{"compound": "Ga₇P₃As₃Sb", "space_group": "Cm, #8", "system": "neutral vacancy on the Ga sublattice (V(Ga)) (site 6 of 7), 42-atom simulation cell, with respect to the elemental phases", "method": "LDA", "remark": "doubtful: it includes the strain energy of another functional's geometry", "formation enthalpy [eV]": 3.28}
{"compound": "ZrTi2N3", "space_group": "P-3m1", "system": "C substituting for N (site 4 of 4), 1 in 24", "method": "MACE-MPA-0 (machine-learned potential)", "ΔE_sub [eV]": 1.45}